| compound | space group | case | theory | theoretical smallest valence-to-conduction band gap at the same k-point [eV] |
|---|---|---|---|---|
| GaAl6NP6 | Cm, monoclinic | - | HSE | 1.882 |
| ordered In0.875Ga0.125Se0.5S0.5 | P3m1, trigonal | at 0.5 gigapascals | rev-vdW-DF2 | 0.423 |